First-principles data

Zn₃SiGe₂C₃S₃ (P31m, No. 157), P31m order with 33% unlike pairs by PET-OMat-S (machine-learned potential) -> energy measured from that of the P31m ordering with an unlike-pair fraction of 67% 5.934 meV atom⁻¹